* gaseous Ni(CNMe), name: (methyl isocyanide)nickel: binary-encounter-Bethe (BEB) theory on G0W0 levels//ωB97X-D3(BJ) (remark: not checked against measurements) total electron-impact ionization cross section at 50 eV 12.4 Å², total electron-impact ionization cross section at 70 eV 13.4 Å², total electron-impact ionization cross section at 100 eV 13.5 Å², total electron-impact ionization cross section at 200 eV 11.8 Å², total electron-impact ionization cross section at 500 eV 7.75 Å², total electron-impact ionization cross section at 1000 eV 4.97 Å²
* 3C-SiC (F-43m), Co on Si's site, net spin 1 μB at charge 0 and 2 μB at charge -1, in a metastable form at charge -1: HISS + one-dimensional multiphonon theory with HSE06 coupling (remark: from an extrapolated curve; such values missed their lab check badly, and real capture can be far faster) direct multiphonon capture cross-section at 300 K (electron capture at charge 0) 2.8e-19 cm²
* SiH3SiHSiH3 adsorbate on Si-terminated TaSi2(10-12) bearing 7.9 Br atoms nm⁻², in-plane cell area 1.53 nm²: r2SCAN+rVV10//rev-vdW-DF2 (remark: the same calculation in rev-vdW-DF2 missed its lab check on clean surfaces; the surface itself rearranges; an adsorbed state may be short-lived; the layer has a lower arrangement that the search missed; may include a further rebuilding of the surface) formation energy (against SiH4(g) and H2(g)) 0.63 eV
* addition reaction MoOCl3 + BCl3 → Mo(BCl2O)Cl4 in the gas phase: ωB97X-D3(BJ) reaction entropy at 298 K and 1 bar -178.8 J/(mol K), zero-point contribution to the reaction enthalpy 5.6 kJ/mol
* fourth transition state in the aqueous cleavage of the Si-O bond of Si(OH)3-OSi(CH3)3 (a cluster model of a silylated oxide or low-k film) by H3PO4, 3 further explicit waters, etchant at 1 mol/L, associative path; at this point: H transfer: ωB97M-V/SMD//B3LYP-D4 Si-O Wiberg bond order (bond to the leaving group) 0.42, intrinsic atomic orbital charge on the central Si 1.89 e, intrinsic atomic orbital charge on the leaving O -0.83 e
* Ge-terminated Si(001)-(2×1), clean apart from the reaction site, with Ge as the top atomic layer, reaction AsH2* → AsH* + H* (decomposition of an adsorbed fragment; the group's H moves to a surface Ge atom that is two bonds from its site, and its As atom bonds to a surface Ge atom that is two bonds from its site) at the two atoms of one dimer (Ge-AsH2 and Ge-H), A = 2.36 nm² per surface cell: transition-state theory on HSE06-D3(BJ)//r2SCAN+rVV10 (remark: r2SCAN+rVV10 missed its lab check on barriers; a bare dimer is flat rather than buckled in some state; a spin crossing wasn't calculated; a state with two lone dangling bonds may have a lower, spin-polarized form; its electronic state is in doubt) log10 of the rate constant of crossing the barrier in s⁻¹ (400 °C) 5.9, log10 of the rate constant of crossing the barrier in s⁻¹ (600 °C) 7.5, log10 of the rate constant of crossing the barrier in s⁻¹ (800 °C) 8.5, log10 of the rate constant of crossing the barrier in s⁻¹ (1000 °C) 9.2
* amorphous oxide with a metal composition of In:Ga:Zn = 1:3:6, mean spectrum of 8 random O atoms, melt-quench model no. 7, without defects, 1 eV smearing, energy calibration from the experimental ZnO peak position: r2SCAN with half a core hole (remark: not checked against measurements; a learned potential made the glass) peak cross-section of the O K-edge absorption (the only peak) 1.11 Mb
* Ru(0001) with no preadsorbed species, band of the symmetric C-H stretch of CH3 bonded to C (one mode per cell) at the reacting site after the step EtSH → SEt* + H* (EtSH dissociates at a bond to H), in-plane cell area of 1.0 nm²: rev-vdW-DF2 (remark: not checked against measurements; the product may have lower forms) infrared intensity (per cell, field normal to the surface) 4.2 km/mol
* Ir(111) with no preadsorbed species, band of the C-H stretch of CH bonded to two C and Ru (the higher in wavenumber of 2 such; 6 modes per cell) at the reacting site after the step Ru(EtCp)2 → C14H17Ru* + H* (Ru(EtCp)2 dissociates at a C-H bond of an ethyl's CH3), in-plane cell area of 1.0 nm²: PBEsol (remark: the product may have lower forms) mean length of the stretching bonds 1.091 Å
* amorphous oxide with a metal composition of In:Ga:Zn = 2:2:1, O atom (neighbours Ga at 1.83 Å (which has 4 O), Zn at 1.92 Å (4 O), In at 2.07 Å (5 O)), melt-quench model no. 7, without defects, 1 eV smearing, energy calibration from the experimental ZnO peak position: r2SCAN with a full core hole (remark: not checked against measurements; a learned potential made the glass) peak cross-section of the O K-edge absorption (1st of 2 peaks) 1.05 Mb, peak cross-section of the O K-edge absorption (2nd of 2 peaks) 0.48 Mb
* zircon-type hafnium orthosilicate, pair made of a Si antisite on the Hf site and a Si antisite on the Hf site, charge +2, C1 symmetry, local vibrational mode: the 2nd highest of 4 found about its light atoms, in a phonon gap: r2SCAN (remark: further local modes may be missing) share of the mode's kinetic energy (on the other of the defect's two Si) 0.20, share of the mode's kinetic energy (on a nearby Si, the higher in share of 2 such) 0.14, share of the mode's kinetic energy (on an O 1.68 Å from the defect's Si) 0.11, share of the mode's kinetic energy (on a nearby Si, the lower in share of 2 such) 0.10, share of the mode's kinetic energy (on a nearby O) 0.08, share of the mode's kinetic energy (on an O 1.60 Å from the defect's Si, the higher in share of 2 such) 0.07
* SiHMe3 adsorbed on fluorinated anatase TiO2(101), with 5.2 terminal F and 5.2 bridging F per nm², coverage 0.86 per nm², reacted: split into SiC2H6 (on F) and CH4 (unbound), 1 Si-H and 1 Si-C bonds opened and 1 C-H bond formed: rev-vdW-DF2//r2SCAN+rVV10 (remark: not checked against measurements; electrons probably enter the slab's conduction band, so it's sensitive to the cell and method; other products may be lower) reactive adsorption energy from the gas (negative if exothermic) -1.66 eV
* α-cristobalite SiO2(101) with 4.9 single silanols per nm², band of the bend of OH bonded to Si (mixed with the motion of the slab's own bonds; the lower in wavenumber of 2 such; one mode per cell) at the reacting site after the step O-HfBr3* + NH3 → O-HfBr2(NH2)* + HBr (earlier: HfBr4 binds at O-H and loses Br as HBr), 1.6 nm² cell: HSE06-D3(BJ) (remark: not checked against measurements; the product may have lower forms; less sure, as it couples to atoms that were held) infrared intensity (per cell, field normal to the surface) 100 km/mol
* AlCl3 adsorbed on Al-terminated RuAl(100) precovered with 1.9 chd per nm², 1.61 nm² cell, chd: 1,3-cyclohexadiene: RPBE//rev-vdW-DF2 (remark: the same calculation in rev-vdW-DF2 missed its lab check on clean surfaces) adsorption energy (negative if bound) -1.40 eV
* bare Mo(110), band of the symmetric Mo-N stretch of N bonded to two C and two Mo (mixed with the motion of the slab's own bonds; one mode per cell) at the reacting site before the step NMe2* → NMe* + CH3* (earlier: NMe2 is adsorbed alone), 1.1 nm² cell: r2SCAN+rVV10 mean length of the stretching bonds 2.202 Å, Cartesian force constant between the bond's two atoms (along the bond) 5.6 eV/Å², share of the named motion in the band 45 %
* Ru2Al3 (I4/mmm), free-standing 2.14 nm thick (001) film, 15 atomic layers, both faces Al-terminated and cut 1.26 Å above the next Ru layer, 300 K, current along [110]: r2SCAN (remark: not checked against measurements) ballistic conductance per width (Fermi level shifted by -0.2 eV) 15.5 G₀/nm, ballistic conductance per width (Fermi level shifted by -0.1 eV) 14.5 G₀/nm, ballistic conductance per width (Fermi level shifted by +0.1 eV) 12.7 G₀/nm, ballistic conductance per width (Fermi level shifted by +0.2 eV) 11.9 G₀/nm
* freestanding (110)-oriented rutile TiO2 (P42/mnm) film 6 cation layers thick, 2×1 cell, bare, 1 Ba and 1 V_O per 38 Å² cell with Ba substituted for Ti, dopants in the outermost cation layer: r2SCAN+rVV10 (remark: not checked against measurements) mean change on doping in the bond vectors of cation layer 1 (counted from the face near the dopants) 1.16 Å, mean change on doping in the bond vectors of cation layer 2 (counted from the face near the dopants) 0.16 Å, mean change on doping in the bond vectors of cation layer 3 (counted from the face near the dopants) 0.07 Å, mean change on doping in the bond vectors of cation layer 4 (counted from the face near the dopants) 0.03 Å, mean change on doping in the bond vectors of cation layer 5 (counted from the face near the dopants) 0.01 Å, mean change on doping in the bond vectors of cation layer 6 (counted from the face near the dopants) 0.01 Å
* As-doped CdTe (F-43m, 9.0×10²⁰ cm⁻³, 6.25% of Te sites substituted), periodic doping, neutral charge state, lattice vectors held at pristine r2SCAN+rVV10 values, SOC off: TASK on r2SCAN geometries (remark: not checked against measurements) Fermi level below the valence band edge (undoped host with as many holes in jellium) 0.198 eV
* amorphous oxide with a metal composition of In:Ga:Zn = 1:1:4, In atom (bonded to 4 O; 3.25 Å from the defect) at an O vacancy holding one H (charge -1; as H on metal; the missing O was bonded to 1 In, 1 Ga and 2 Zn; nearest metals Ga at 1.9 Å, Zn at 2.1 Å, In at 2.4 Å, Zn at 2.6 Å and In at 3.3 Å): LAK on r2SCAN geometries (remark: such values missed their lab check, which had only other elements; a learned potential made the glass; it may ionize in a larger cell; metals trap two of the electrons, and in HSE06 such forms are almost never as stable as charge +1; the sign means little, as η is near 1) quadrupole coupling C_Q of ¹¹⁵In 114 MHz
* elementary step Si3H8* → SiH3SiHSiH3* + H* on the Si termination of tetragonal WSi2(112) at 8.0 nm⁻² Cl precoverage, in-plane cell area 1.24 nm²: rev-vdW-DF2 (remark: the layer has a lower arrangement that the search missed; the surface itself rearranges; counts from the reactant's rearranged layer; the top may be too high, as its layer is in a higher form than the reactant's; may include a further rebuilding of the surface) Si-H distance in the transition state (breaking bond) 2.04 Å, magnitude of the transition state's imaginary frequency (rigid slab) 746 cm-1, net Bader charge on the adsorbate in the transition state -0.22 e, zero-point correction to the forward barrier -0.03 eV
* amorphous gallium zinc oxide with an atomic Ga:Zn ratio of 1:1, O atom (bonded to 1 Ga and 2 Zn; 3.09 Å from the defect) at an O vacancy (charge +2; the missing O was bonded to 2 Ga and 1 Zn; nearest metals Ga at 2.0 Å, Ga at 2.1 Å, Zn at 2.5 Å, Ga at 3.3 Å and Ga at 3.4 Å): HSE06 on r2SCAN geometries (remark: such values missed their lab check; a learned potential made the glass) quadrupole coupling C_Q of ¹⁷O -2.73 MHz
* amorphous indium gallium oxide with an atomic In:Ga ratio of 2:1, Ga atom (bonded to 6 O; 3.39 Å from the defect) at interstitial H (charge -1; as H on metal; nearest metals In at 1.9 Å, In at 1.9 Å, Ga at 2.3 Å, In at 3.2 Å and Ga at 3.3 Å): r2SCAN (remark: not checked against measurements; a learned potential made the glass; usually not the lowest form at this charge; without the cell's charged background, about 0.2 eV higher per unit of positive charge; with the core hole its sign may differ) initial-state Ga 1s binding-energy shift (relative to its element's mean in the defect-free film) -0.53 eV, initial-state Ga 1s binding-energy shift (relative to the same atom without the defect) 0.17 eV
* layered hexagonal ZnO alloyed with Na and Ga (16.7% and 16.7% of the cation sublattice, respectively), flat layers imposed, stress-free, Zn32Na8Ga8O48 SQS supercell, one configuration: r2SCAN (remark: the same calculation in HSE06 missed its lab check) calculated band gap (counting any defect levels) 1.09 eV
* single Co atom adsorbed at a close-packed step of Au(100): transition-state theory on RPBE with r2SCAN+rVV10's prefactor (remark: the same calculation in r2SCAN+rVV10 missed its lab check on barriers; the prefactor is assumed, and may be tenfold off) rate per path of descending the step by exchange (25 °C) 1.3e+10 s⁻¹, rate per path of descending the step by exchange (100 °C) 4.1e+10 s⁻¹, rate per path of descending the step by exchange (250 °C) 1.6e+11 s⁻¹
* ordered Hf0.5Zr0.5O2 (No. 7), pair made of an O interstitial and a W atom occupying a Hf lattice site, polar orthorhombic phase, Hf and Zr in alternate (001) planes, charge -1, spin 1/2, about C1 symmetry, nucleus: O with 1 W at 1.99 Å, 1 Hf at 2.11 Å and 1 Zr at 2.16 Å, part of the defect, 1.99 Å from the atom with the most spin: HSE06 net p spin on the atom (in its PAW sphere) 0.027 electrons
* Sb substituting for Si at the coincidence interface of tetragonal MoSi2(110) with bcc Ta(110), one solute atom per 1.06 nm², matched at 3:7 surface cells, rotated by 24.7°, Ta strained by 1.4% and -3.1%: r2SCAN (remark: this method missed its lab check; an idealized interface, with no sites tried inside the Ta; the conductor would break within itself first) Rice-Wang change in the work of separation per solute atom (negative if embrittling) (solute on the MoSi2 fracture surface) -2.19 eV, change in the work of separation per area (solute on the MoSi2 fracture surface) -0.33 J/m²
* OH-terminated α-Al2O3(0001) with 15.3 bridging OH nm⁻², band of the bend of OH bonded to two Al (mixed with the bend of OH bonded to two Al and Ru; the lower in wavenumber of 2 such; one mode per cell) at the reacting site after the step O-H* + RuCp2 → O-Ru(C5H5)* + CpH, in-plane cell area of 1.4 nm²: r2SCAN+rVV10 (remark: not checked against measurements; the product may have lower forms; less sure, as it couples to atoms that were held) infrared intensity (per cell, field normal to the surface) 2.1 km/mol
* monoclinic zirconium oxide (No. 14), pair made of the H interstitial and a Si atom occupying a Zr lattice site, charge 0, spin 1/2, about C1 symmetry, nucleus: Si with 3 O at 1.63 to 1.66 Å and 1 Zr at 2.87 Å, part of the defect and with the most spin: HSE06 (remark: this charge is never the stable one) net spin on the atom (in its Voronoi cell) 0.391 electrons, net s spin on the atom (in its PAW sphere) 0.116 electrons, net p spin on the atom (in its PAW sphere) 0.159 electrons, net d spin on the atom (in its PAW sphere) 0.018 electrons
* amorphous HfO2 surface with an OH density of 6.7 nm⁻², reaction O-Hf(C5H5)(NMe2)2* + H2O → O-Hf(C5H5)(NMe2)(OH)* + HNMe2 (co-reactant's ligand exchange; following O-H* + HfCp(NMe2)3 → O-Hf(C5H5)(NMe2)2* + HNMe2; the grafted Hf is bonded to one O and one OH of the surface), A = 1.19 nm² per surface cell: ωB97M-V//r2SCAN+rVV10 (remark: not checked against measurements; one patch of a glass that a learned potential made) adsorption energy before reaction (negative if bound) -0.90 eV, reaction energy (from the separated reactants to the separated products) -0.86 eV, reaction energy (from the separated reactants to the adsorbed products, before desorption) -1.66 eV, desorption energy of the gaseous product 0.80 eV
* tetragonal SrTiO3 (I4/mcm), Cr on Ti's site, net spin 1 μB at charge +1 and 2 μB at charge 0: DD-r2SCAN (remark: depends on the cell's size; may include a distortion of the host itself; such values missed their lab check) vertical emission energy if radiative (electron capture at charge +1) 1.53 eV, vertical photoionization energy (hole release from charge +1) 2.22 eV
* crystalline ZnTe (F-43m) containing 6.25 Sb_Te impurities per hundred Te sites (1.1×10²¹ cm⁻³), periodically repeated neutral impurities, r2SCAN+rVV10 lattice of the pure host: r2SCAN (remark: not checked against measurements) change from spin-orbit coupling in the Fermi level's depth in the band (undoped host with as many holes in rigid bands) 0.173 eV
* non-crystalline GaF3, reaction Ga(HCOO)* + 2 F* → Ga vacancy + GaF2(HCOO)(g) at a top Ga atom (originally bonded to 5 F), surface area of 1.39 nm² per cell: HSE06-D3(BJ)//r2SCAN+rVV10 (remark: not checked against measurements; one site of one small amorphous model) desorption energy of the etch product 2.75 eV